Calculated properties

Pca2_1 ZrO2 (011) slab in vacuum (8 cation layers), biaxially strained by -1.5%, positive and negative faces capped with OH⁻ and H⁺ respectively, 1 of each per 37 Å² cell, polar axis [001] by r2SCAN on r2SCAN+rVV10 geometries (remark: not checked against measurements) => surface energy γ (mean of both faces, relative to the equally strained crystal and free H2O at 0 K) 1.1 J m-2, energy relative to the bulk monoclinic (P21/c) phase without strain and free H2O at 0 K 390.1 meV per cation, energy of the equally strained parent crystal relative to the unstrained bulk monoclinic (P21/c) phase 72.9 meV per cation
free-standing Hf0.5Zr0.5O2 slab (parent phase: tetragonal P42/nmc, orientation: (101), cation layers: 6), Miller indices referred to a 3.6 × 3.6 × 5.2 Å cell, alternating Hf and Zr planes, clean surface by r2SCAN+rVV10 (remark: not checked against measurements) => surface energy γ (mean of both faces) 1.5 J m-2, relative energy with the bulk monoclinic (P21/c) phase set to zero 448.7 meV per cation, energy of the parent bulk crystal relative to the bulk monoclinic (P21/c) phase 94.9 meV per cation, magnitude of the vacuum potential step across the slab 0.02 eV
unsupported 8-cation-layer HfO2 (-101) slab cleaved from the monoclinic P21/c phase, each surface carrying 1 added H2O per 35 Å² by one-shot HSE06 on r2SCAN+rVV10 orbitals and geometries (remark: the same calculation in r2SCAN+rVV10 missed its lab check) => surface energy γ (mean of both faces, relative to the crystal and free H2O at 0 K) 0.6 J m-2, adsorption energy per H2O relative to the bare film (negative if favorable) -1.830 eV
unsupported (110) nanosheet of 16 cation layers taken from cubic rock-salt ZnO (Fm-3m), adsorbate-free by PBEsol on r2SCAN+rVV10 geometries (remark: not checked against measurements) => surface energy γ (mean of both faces) 1.6 J m-2, ΔE vs. bulk WZ (P63mc) 387.2 meV per cation, energy of the crystal that it was cut from relative to the bulk wurtzite (P63mc) phase 226.5 meV per cation, magnitude of the vacuum potential step across the slab 0.00 eV